SrHfTeO6 in P312 / GGA-PBEsol / theoretical direct band gap: 2.853 eV